DFT results

[r2SCAN meta-GGA] cubic zinc indium sulfide (100) surface, top layer half a layer of Zn, then In2S4: mean surface energy γ = 0.50 J m-2, height of occupied surface states above the valence-band maximum (VBM) = 0.62 eV, mean tensile surface stress τ (in-plane average) = 0.5 N/m
[r2SCAN meta-GGA] HfTaCr4 [F-43m], (111) surface, ending in Ta over Cr and, on the other side, ending in 3 Cr over Hf: mean surface energy γ = 3.59 J m-2, mean tensile surface stress τ (in-plane average) = 1.5 N/m
[r2SCAN meta-GGA] La2RuRh3As4 (001) surface [P-4m2], top layer La, then Rh and, on the other side, top layer As, then RuRh: mean surface energy γ = 1.42 J m-2, mean tensile surface stress τ (in-plane average) = 0.7 N/m
[r2SCAN meta-GGA] MnRhGe (110) surface [Ima2], top layer Rh, then Mn and, on the other side, top layer Mn, then Rh: mean surface energy γ = 1.56 J m-2, mean tensile surface stress τ (in-plane average) = 0.1 N/m